First-principles data

Ca2NbO4 (calcium niobium oxide) in Pbam, (1 2 1) facet
functional: r2SCAN
remark: may be polar
surface formation energy: 1.02 J m-2

Zr4InC2 (zirconium indium carbide) in Cmcm, (1 3 0) facet
functional: r2SCAN
surface formation energy: 1.62 J m-2

RaCa2Y6O12 (radium calcium yttrium oxide) in P-6, (11-20) facet
functional: r2SCAN
surface formation energy: 1.15 J m-2

TlBaAg2Te4 (thallium barium silver telluride) in I4mm, (1 0 5) facet
functional: r2SCAN+rVV10
surface formation energy: 0.45 J m-2

wurtz-kesterite Ag2ZnSiS4, (1 0 -2) facet
functional: r2SCAN+rVV10
surface formation energy: 0.59 J m-2

ZrTa3C4 in I4/mmm, (001) surface
functional: r2SCAN
surface formation energy: 1.68 J m-2

Cu2CdGeS4 in I-42m, (001) surface
functional: r2SCAN
surface formation energy: 0.38 J m-2

K2AlF5 (potassium pentafluoroaluminate) in P4/mmm, (2 1 1) facet
functional: r2SCAN
surface formation energy: 0.37 J m-2

Ba-Rh-Au compound Ba2RhAu in Amm2, (0 0 1) facet
functional: r2SCAN+rVV10
surface formation energy: 0.46 J m-2

SbTe5 in P2/m, (1 0 2) facet
functional: r2SCAN+rVV10
remark: perhaps lowered by a distortion
surface formation energy: 0.33 J m-2

famatinite Cu3SbS4 in I-42m, (1 1 0) facet
functional: r2SCAN
surface formation energy: 0.34 J m-2

Sc4As3Se in Cmmm, (0 1 0) facet
functional: r2SCAN
surface formation energy: 0.70 J m-2